Computed values

Calculations on Pt$_2$Ti$_3$Al$_5$ (No. 123) with MACE-MPA-0 (machine-learned potential) yield a lowest optical phonon at the zone centre (negative if imaginary) of 46.79 cm⁻¹.
Calculations on Cu$_2$ZnPbS$_2$Se$_2$ (No. 42) with r²SCAN yield a density of 5.803 g/cm³, a mean distance to the nearest neighbour of 2.373 Å, a lattice constant a of 7.969 Å, a lattice constant b of 7.991 Å, a lattice constant c of 11.18 Å and a mean distance from the Pb site to its 4 nearest neighbours of 2.669 Å.
Calculations on MoRu4Al3 (Fmmm) with PBEsol (remark: doubtful: it relaxed to a cell whose proportions differ from the given one's by over 8%) yield a volume of 13.5 Å³ per atom.
With HSE06, we obtain for CsPbCoH$_6$ (No. 8) (remark: doubtful) a hole mass (harmonic mean over directions) of 1.305 m_e.